Computed values

Formula & Space group & System & Theory & Remark & Result \\
\hline
amorphous InGaZnO$_{4}$ quenched at 3 K/ps & - & O atom (bonded to 1 In, 1 Ga and 1 Zn; 3.04 Å from the defect) at an O vacancy (charge 0; the missing O was bonded to 1 In, 1 Ga and 2 Zn; nearest metals Ga at 1.6 Å, Zn at 1.9 Å, Zn at 2.5 Å, In at 2.5 Å and Ga at 3.5 Å) & DFT (r2SCAN) & such values missed their lab check; a learned potential made the glass & ¹⁷O quadrupole coupling constant (C_Q) 5.68 MHz; asymmetry parameter η of the electric field gradient tensor 0.34 \\
NO adspecies on the Si termination of tetragonal MoSi$_{2}$(112) & - & - & optB88-vdW//rev-vdW-DF2 & the same calculation in rev-vdW-DF2 missed its lab check on binding energies; the surface itself rearranges & adsorption free energy in the harmonic approximation at 200 °C and 10 Pa -1.31 eV; adsorption free energy in the harmonic approximation at 300 °C and 10 Pa -1.04 eV; adsorption free energy in the harmonic approximation at 400 °C and 10 Pa -0.78 eV \\
Cu substituting for Si at the Σ5 (310)[001] symmetric tilt grain boundary in diamond-cubic Si & - & substituting for Si 0.9 Å from the boundary plane, charge 0, one solute atom per 0.94 nm² & DFT (r2SCAN) & not checked against measurements & dopant or impurity segregation energy, bulk Si substitutional site as zero (negative if trapped) -0.46 eV \\
two H trapped at one O vacancy in amorphous In–Ga–Zn–O with an In:Ga:Zn cation ratio of 1:4:1 & - & - & DD-PBE0 & a learned potential made the glass; not checked against measurements & σ of the lowest single-hop E$_{m}$ over sites (H transfer from metal to metal, charge 0) 0.34 eV; site-to-site variation (1σ) in the lowest single-hop activation barrier for 2 metal–H → metal–H + hydroxyl with net charge 0 0.46 eV; standard deviation σ over sites of the smallest single-jump barrier from two H on metal atoms to molecular H$_{2}$ in the 0 charge state 0.15 eV \\
2H-tungsten(IV) selenide & - & O–O defect pair (O$_{Se}$–O$_{Se}$), 2H polytype, at the measured lattice, charge 0, atom: Se with 3 W at 2.52 to 2.55 Å and 1 O at 3.23 Å, 3.2 Å from the defect & DFT (r2SCAN) & - & net Bader charge on Se in the ground state -0.55 e; change in Se Bader charge relative to the perfect crystal 0.00 e \\
the reaction Al(acac)Cl* → AlCl* + acac* on Al/Ir-terminated IrAl(110) & - & acac: acetylacetonate & harmonic transition-state theory on RPBE//rev-vdW-DF2 & DFT didn't follow the whole path & log10 of the forward rate coefficient in s⁻¹ at 200 °C 0.9; log10 of the forward rate coefficient in s⁻¹ at 300 °C 3.2; log10 of the forward rate coefficient in s⁻¹ at 400 °C 4.9; log10 k$_{b}$ (s⁻¹ per site, unit coverages) at 300 °C 7.6 \\
gas-phase dissociation Hf(NMe2)3 → Hf(NMe2)2 + NMe2 & - & - & ωB97M-V//ωB97X-D3(BJ) & not checked against measurements & bond dissociation energy at 0 K 3.63 eV \\
an isolated pair of neutral C and F atoms & - & lowest electronic state found, positive if the F end is positive & scalar-relativistic r²SCAN & - & dipole moment at R = 0.6 Å -3.61 D; dipole moment at R = 0.7 Å 3.53 D; dipole moment at R = 0.8 Å 3.68 D; dipole moment at R = 0.9 Å 3.03 D; dipole moment at R = 1 Å 2.39 D; dipole moment at R = 1.1 Å 1.83 D \\
gas-phase dissociation RhCp(NMe3) → RhCp + NMe3 & - & - & B2GP-PLYP-D3(BJ)//ωB97X-D3(BJ) & not checked against measurements & bond dissociation energy at 0 K 1.27 eV \\
monoclinic HfO2 & P21/c & interstitial Ar & hybrid DFT (HSE06) & - & distance between Ar and its nearest neighbor O in the +2 charge state 2.47 Å; distance between Ar and its nearest neighbor O in the 0 charge state 2.34 Å; distance between Ar and its nearest neighbor O in the -1 charge state 2.38 Å \\
gallium zinc oxide (amorphous, 1 Ga per 1 Zn) & - & Zn atom (neighbours O at 1.81, 1.90 and 1.90 Å; nearest metal Zn at 2.92 Å; 2.35 Å from the defect) at an O vacancy (charge +2; the missing O was bonded to 1 Ga and 3 Zn; nearest metals Zn at 2.0 Å, Zn at 2.3 Å, Zn at 2.5 Å, Ga at 3.2 Å and Ga at 3.2 Å) & LAK ΔSCF on r²SCAN geometries & not checked against measurements; a learned potential made the glass; includes a lasting rearrangement of the glass; without the cell's charged background, about 0.2 eV higher per unit of positive charge & Zn 2p chemical shift in binding energy, referenced to the average of all Zn sites in the defect-free film 0.82 eV \\
pair of neutral Ge and I atoms in vacuum & - & most stable electronic state found, E = 0 for the dissociated atoms & scalar-relativistic Hartree-Fock & not checked against measurements & potential energy of interaction with the atoms 0.3 Å apart 10102.0 eV; potential energy of interaction with the atoms 0.35 Å apart 6839.1 eV; potential energy of interaction with the atoms 0.4 Å apart 4821.7 eV; potential energy of interaction with the atoms 0.45 Å apart 3390.3 eV; potential energy of interaction with the atoms 0.5 Å apart 2444.9 eV; potential energy of interaction with the atoms 0.6 Å apart 1378.1 eV \\
gas-phase ligand exchange Rh(cod)Cp + Al(CH3)3 → Rh(CH3)(cod) + Al(CH3)2Cp & - & cod: 1,5-cyclooctadiene & r²SCAN-D4//ωB97X-D3(BJ) & not checked against measurements & enthalpy of reaction at 298 K 145.5 kJ/mol \\
gaseous TeO2F⁻ & - & singlet, anion of: fluorodioxotellurium & ωB97X-D3(BJ) & - & Te–O distance (center to ligand) 1.798 Å; Te–F interatomic distance 1.969 Å; F–Te–O angle 100 degrees; angle between two Te–O bonds 109 degrees \\
an isolated pair of neutral S and Cu atoms & - & lowest electronic state found, relative to the separate atoms & scalar-relativistic CCSD(T) & not checked against measurements & potential energy of interaction with the atoms 0.6 Å apart 505.9 eV; potential energy of interaction with the atoms 0.7 Å apart 278.0 eV; potential energy of interaction with the atoms 0.8 Å apart 157.1 eV; potential energy of interaction with the atoms 0.9 Å apart 92.81 eV; potential energy of interaction with the atoms 1 Å apart 56.97 eV; potential energy of interaction with the atoms 1.1 Å apart 35.68 eV \\
gaseous Ta(OH)2 & - & - & ωB97M-V//PBE0-D3(BJ) & spin-contaminated; a ground state's spin is unsure & energy of the quartet relative to the doublet 20.5 kJ/mol \\
amorphous Al2SiO5 & - & one He atom & rev-vdW-DF2 on r²SCAN+rVV10 geometries & not checked against measurements; a learned potential made the glass & permeation energy barrier ΔE$_{perm}$ (top of the easiest pathway through the glass, with the free gas as zero), median value for 5 cells 0.99 eV \\
bond scission of adsorbed CH$_{3}$CCH that gives CH$_{3}$C* and CH* on Si-terminated C54-type TiSi$_{2}$(111) & - & - & harmonic transition-state theory on RPBE//rev-vdW-DF2 & - & log10 of the forward rate coefficient in s⁻¹ at 200 °C -1.7; log10 of the forward rate coefficient in s⁻¹ at 300 °C 0.9; log10 of the forward rate coefficient in s⁻¹ at 400 °C 2.7; log10 k$_{b}$ (s⁻¹ per site, unit coverages) at 300 °C 6.2; log10 of the reaction probability per gas-surface collision at 300 °C -3.8 \\
pristine Pt(111) & - & one impact of a neutral 14.3 eV Xe atom, incidence angle 45° from the surface normal, impact parameters 1.84 and 1.91 Å to two top-layer Pt atoms, slab at 0 K, depth measured from the topmost host atom, positive inward & r²SCAN molecular dynamics & one trajectory, not a mean & projectile kinetic energy E$_{k}$ at time 251.2 fs 7.02 eV \\
Al(CH$_{3}$)$_{3}$F_ads + MoF$_{5}$_ads → Al(CH$_{3}$)$_{2}$F_ads + Mo(CH$_{3}$)F$_{5}$_ads over Mo(321) & - & - & harmonic transition-state theory on optB88-vdW//rev-vdW-DF2 & the same calculation in rev-vdW-DF2 missed its lab check on barriers; the barrier may be far too high, as the path may not begin at the reactant's lowest pose; only an estimate, as no saddle converged & log10 k$_{b}$ (s⁻¹ per site, unit coverages) at 300 °C 6.7 \\
gaseous MeNH2 & - & name: methylamine & ωB97X-D3(BJ) & - & zero-point vibrational energy 1.754 eV; harmonic frequency of the softest vibrational mode 301 cm⁻¹; highest normal-mode frequency (harmonic) 3619 cm⁻¹ \\
polar orthorhombic (Pca21) HfO2 with Y on 6.25% of the cation sites and Ta on 6.25% of the cation sites & - & stress-free, one quasi-random Hf28Y2Ta2O64 cell, uniform polarization reversal with the polar and spacer layers swapping roles & DFT (r2SCAN) & the same calculation in r2SCAN+rVV10 missed its lab check; another path to the same state is lower; real films switch at far lower fields & intrinsic coercive field from the maximum slope of the switching path, forward 15.7 MV/cm; E$_{c}$ (intrinsic, max. path slope, backward) 17.0 MV/cm \\
clean copper (111) surface & - & ordered monolayer of the phosphonic acid C12H27O3P (R-PO(OH)2 → RPO3* + H2, R = dodecyl) & BEEF-vdW on rev-vdW-DF2 geometries & not checked against measurements; a small difference, which magnifies errors; at one density or more, includes a rearrangement of the surface; at one density or more, without spin, though the layer may be magnetic & grafting energy per additional molecule between grafting densities of 4.55 and 5.21 nm⁻² (negative = favourable) 2.7 eV \\
OH-terminated amorphous Ta$_{2}$O$_{5}$ (4.7 OH nm⁻²) & - & reaction O-[C4H12NSi]* + Hf(NMe2)4 → O-Hf(NMe2)3* + [C4H12NSi]NMe2 (Hf(NMe2)4 = tetrakis(dimethylamido)hafnium) at a full inhibitor layer of bis(dimethylamino)dimethylsilane (bound by SiMe2(NMe2)2 + H* → SiC4H12N* + C2H7N; 3.1 per nm²), less one molecule per cell,, 1.27 nm² periodic slab, gas held at 10 Pa & transition-state theory on HSE06-D3(BJ)//r²SCAN+rVV10 & not checked against measurements; from a constrained structure, not a true saddle; one patch of a glass that a learned potential made; other bonds change too; the slab has a lower form; the true top may be higher; with estimated vibrations & log10 of the rate constant from the adsorbed state in s⁻¹ at 250 °C -8.6 \\